Formula & Space group & Case & Functional & On-site force constant (stiffest axis, with all other atoms held) [eV/Å²] & On-site force constant (middle axis, with all other atoms held) [eV/Å²] & On-site force constant (softest axis, with all other atoms held) [eV/Å²] \\
\hline
4H-SiC & P63mc & F on C's site next to N on C's site, 4H polytype, charge -1, C1 symmetry, atom: the defect's N, with 3 Si as neighbours & DFT-r2SCAN & 34.8 & 26.0 & 13.1 \\